Computed values

Formula  Space group  Case  Functional  Theoretical energy gap [eV]  lab value
BaMgS2  Pnma  (100) surface, 3.6 Å film  HISS+SOC  3.63  -
Tl2Cu2SnSe4  Fmm2  (110) surface, 4.0 Å film  HSE06 hybrid DFT  1.72  -
TiTa₂Ge₆  C222, No. 21  -  SOGGA  0.00  -
(0001) Co₂CuSn₄ surface  R3̄m, No. 166  8.7 Å thick film  r2SCAN meta-GGA  0.00  -
BaMg2PtAu  I4mm  (100) surface, 6.6 Å film  vdW-DF3-opt1  0.00  -
CuZnHgBSe₄  C2, No. 5  -  M05  2.35  -
Ir  P6₃/mmc, No. 194  -  HISS  0.00  Ir (phase not stated): band gap = 0 eV (metallic, no gap)
(100) NiTaO₄ surface  I4₁md, No. 109  9.8 Å thick film  HSE06 hybrid DFT  1.52  -
(110) MgY₂Sc surface  P4mm, No. 99  12.4 Å thick film  HSE06 hybrid DFT  0.00  -
(100) CaTl₂Br₄ surface  C2/m, No. 12  12.2 Å thick film  sX-LDA  3.92  -
BiIn3S6  P21/m  (010) surface, 7.7 Å film  HSE06 hybrid DFT  2.18  -
B2 PdMg  -  -  MS1  0.00  -